La6Co2Pt [P-31m, #162], lattice parameters set to La6Co2Ni values / HISS / near-Fermi-level density of states (DOS, window half-width ≈ 0.2 eV): 0.686 states/eV per atom
MgGeZnSe3 [P3m1], at 0.5 GPa / r2SCAN / volume per atom: 20 Å3/atom
ordered CuAsSe0.5S0.5 [Pc, #7] / SevenNet-l3i5 (machine-learned potential) (remark: doubtful: it includes the strain energy of another functional's geometry) / E_form: 0.0 eV per atom
WMo2S4Te2 [P3m1, #156] / r2SCAN+D3(BJ) / cell length a: 3.276 angstrom / unit cell dimension c: 20.10 angstrom / theoretical density: 6.748 g/cm3 / mean nearest-neighbor separation: 2.513 angstrom
SnPt3S4Se4 [P3m1, #156], under 2 GPa pressure / r2SCAN+D3(BJ) / near-Fermi-level density of states (DOS, window half-width ≈ 0.4 eV): 0.140 states/eV per atom
BaTa2S6 [C2/m, #12], under biaxial strain of -1% in the (100) plane / HSE06 / largest Ta–ligand distance in the first coordination shell: 2.692 angstrom / out-of-plane strain normal to (100): 0.673 %
ScCa2TaO6 [Fm-3m, #225], lattice parameters set to ScPb2TaO6 values / TPSS / electron band mass: 0.57 m_0
Ir7Pd2 [P-62m, #189] / r2SCAN / E_form: 0.2 eV per atom